Simulation summary

| crystal | theory | remark | material density [g/cc] | E-modulus [GPa] | mean number of nearest neighbours | mean bond length [Å] | formation energy relative to the pure elements [eV atom⁻¹] |
|---|---|---|---|---|---|---|---|
| amorphous Ag15Sb35Se50 | r²SCAN+rVV10 | a learned potential made the glass | 5.844 | 24.6 | 3.32 | 2.707 | -0.137 |